Simulation summary

crystal; case; method; remark; ρ_res [μΩ cm]
a-Ta72Al18C10; generated by the melt-quench method, ionic motion neglected; LDA + Kubo-Greenwood on PBEsol geometries; "the same calculation in r2SCAN missed its lab check on glasses; a learned potential made the glass"; 152